Computed values

[rev-vdW-DF2 on r2SCAN+rVV10 geometries] vitreous Si4O5N2, reaction Si-O + H2O → Si-OH + H-O of one molecule with one Si-O bond, at one 1.65 Å bond picked for a low transition state, with the attacked Si bonded to 2 O and 2 N, and the leaving O to 2 Si at an angle of 91° to the bond (remark: not checked against measurements; a learned potential made the glass): pre-reaction complex (PRC) formation energy from the free gas molecule and the empty glass host = -0.05 eV
[PBE0-D3(BJ) on r2SCAN+rVV10 geometries] hydrogenated amorphous silicon carbide (SiC:H) with 42% H (modelled as Si40C44H60), reaction Si-Si + H2 → Si-H + H-Si of one molecule with one Si-Si bond, at one 2.4 Å bond picked for a low transition state, with the attacked Si bonded to 3 C and 1 Si, and the leaving Si to 3 C and 1 Si at angles of 96°, 101° and 118° to the bond (remark: not checked against measurements; the glass is a bond-switching model): pre-reaction complex (PRC) formation energy from the free gas molecule and the empty glass host = -0.13 eV
[rev-vdW-DF2 on r2SCAN+rVV10 geometries] hydrogenated amorphous silicon carbonitride (SiCN:H) with 39% H (modelled as Si36N22C28H54), reaction Si-N + HBr → Si-Br + H-N of one molecule with one Si-N bond, at one 1.77 Å bond picked as typical, with the attacked Si bonded to 1 N and 3 C, and the leaving N to 3 Si at angles of 113° and 119° to the bond (remark: not checked against measurements; the glass is a bond-switching model; the molecule is no longer intact at the start): pre-reaction complex (PRC) formation energy from the free gas molecule and the empty glass host = -0.48 eV
[PBE0-D3(BJ) on r2SCAN+rVV10 geometries] Si36F8O68 model of FSG (SiOF) containing 7 atom % F, reaction Si-O + NH3 → Si-NH2 + H-O of one molecule with one Si-O bond, at one 1.62 Å bond picked as typical, with the attacked Si bonded to 4 O, and the leaving O to 2 Si at an angle of 150° to the bond (remark: not checked against measurements; the glass is a bond-switching model): pre-reaction complex (PRC) formation energy from the free gas molecule and the empty glass host = -0.33 eV